formula & symmetry & system & theory & remark & r.m.s. atomic displacement √⟨u²⟩ relative to the lattice sites [angstrom] & maximum principal strain across cells, referenced to the volume-matched perfect crystal, with an uncertainty of up to 2 percentage points [%] \\
\hline
titanium disilicide & Fddd & random substitution of titanium by rhodium, c = 2.9/100 per lattice site, or 9% relative to Ti sites only & DFT (PBEsol) & - & 0.04 & 0.4 \\
titanium monosilicide & Pnma & chemical (antisite) disorder, long-range order parameter S = 0.75 (S = 1 fully ordered, S = 0 fully random), ferromagnetic starting moments & DFT (PBEsol) & the lattice partly rebuilt itself on relaxing; a cell changed shape, which a film might not allow; relaxed without spin & 0.46 & 3.8 \\
zirconium nitride & Fm$\bar{3}$m & random substitution of zirconium by copper, c = 12.0/100 per lattice site, or 24% relative to Zr sites only & DFT (PBEsol) & the lattice partly rebuilt itself on relaxing; not fully relaxed & 0.43 & 0.6 \\
tungsten & Im$\bar{3}$m & random substitution of tungsten by ruthenium, defect-to-lattice-site ratio 12.0:100 & DFT (PBEsol) & - & 0.05 & 0.1 \\
Ir & Fm-3m & randomly placed Rh atoms on Ir sites, 5.8 per 100 lattice sites & DFT (PBEsol) & - & 0.00 & 0.0 \\
copper & Fm$\bar{3}$m & random substitution of copper by zirconium, defect-to-lattice-site ratio 2.9:100 & DFT (PBEsol) & - & 0.09 & 1.3 \\
nickel monosilicide & Pnma & random substitution of silicon by indium, c = 3.1/100 per lattice site, or 6% relative to Si sites only & DFT (PBEsol) & - & 0.10 & 1.3 \\